Simulation summary

According to RPBE on rescaled r2SCAN geometries, the bound F–vacancy pair, with the vacancy on the Ir site, in IrO2 [P42/mnm, no. 136] (F next to 2 Ir and 1 O, host O displaced off the lattice sites, including the vacancy's formation, F taken from F2 gas, removed Ir referred to the pure element) (remark: not checked against measurements) has a heat of solution without zero-point correction of 3.40 eV and a ΔE_sol (with r2SCAN ZPE correction) of 3.44 eV.
At the RPBE on r2SCAN geometries level, a cobalt-for-carbon substitution in TiC [Fm-3m, no. 225] (rich limits set by the pure elements or spontaneous vacancies, ignoring other compounds) (remark: not checked against measurements) shows a solution energy of Co under Ti-rich conditions, relative to bulk Co of 3.30 eV and a solution energy of Co under C-rich conditions, relative to bulk Co of 3.80 eV.